Computed values

[rev-vdW-DF2+U] rhombohedral NiSnO3 (space group R-3, no. 148): magnetic moment per atom = 0.40 μB per atom
[GGA-PBEsol] cubic LaFeF6 (space group Fm-3m, no. 225): magnetic moment per atom = 0.62 μB per atom
[LDA] ilmenite CoVO3 (space group R-3, no. 148): magnetic moment per atom = 0.40 μB per atom
[r2SCAN+rVV10] orthorhombic Ca2Pd2CoNiP4 (space group C222, no. 21): magnetic moment per atom = 0.15 μB per atom
[HSE] Co2MnAl (space group P4/mmm): magnetic moment per atom = 1.62 μB per atom [observed: Co2MnAl (L2_1 Heusler, Fm-3m): saturation moment per atom 1.01 μB]
[GGA-PBEsol] tetragonal Cd2CuZnO4 (space group P-42m, no. 111): magnetic moment per atom = 0.13 μB per atom
[SCAN] cubic NiPtGe (space group F-43m, no. 216), constrained to the PdPtGe lattice: magnetic moment per atom = 0.14 μB per atom
[sX-LDA] tetragonal Sr2Mn2OTe2F2 (space group I4/mmm, no. 139), -1.5% uniaxial deformation along [110], cell otherwise fixed: magnetic moment per atom = 0.00 μB per atom
[vdW-DF] monoclinic Na2MnSnSTe3 (space group Cm, no. 8): magnetic moment per atom = 0.53 μB per atom
[r²SCAN] tetragonal NaMnSb (space group P4/nmm, no. 129) (remark: not the ground state): magnetic moment per atom = 1.66 μB per atom
[BLYP] monoclinic Ni5Pd3Ag2 (space group C2, no. 5): magnetic moment per atom = 0.36 μB per atom
[GGA-PBEsol] HfCo2Ag (space group P4/mmm), on the lattice of HfCo2Cu: magnetic moment per atom = 0.18 μB per atom
[AM05] Ti2Zn (space group P63/mmc), on the lattice of Ti2Al: magnetic moment per atom = 0.00 μB per atom
[LDA] cubic Ni4N (space group Pm-3m, no. 221): magnetic moment per atom = 0.23 μB per atom
[r²SCAN] tetragonal VRhPtZn (space group I-4m2, no. 119): magnetic moment per atom = 0.23 μB per atom
[AM05] cubic perovskite LaFeO3: magnetic moment per atom = 0.63 μB per atom [observed: LaFeO3 (orthorhombic perovskite, Pnma): saturation moment per atom 0.0088 μB (single crystal, in a saturating field, weak ferromagnetic moment of canted antiferromagnet, bulk)]